First-principles data

compound  symmetry  system  method  computed minimum direct energy gap [eV]
lanthanum orthoantimonate  No. 15  keeping the LaBiO4 lattice  DD-r2SCANH  4.854
β-krypton difluoride  No. 136  at 1.5 GPa  HSE06  4.937
lithium orthoniobate  No. 139  -  r2SCAN  1.661
InMoO4F  C2/m  +1.5% uniaxial strain along [001]  DD-r2SCANH  7.483
Na3PS3  No. 160  -  DD-r2SCANH  4.537
NaYSeTe  I212121  -  MN12-SX  2.987
alpha-lithium oxide  -  -  HSE06  7.115
LiIn2SbS2  No. 119  keeping the LiIn2AsS2 lattice  HSE06  0.811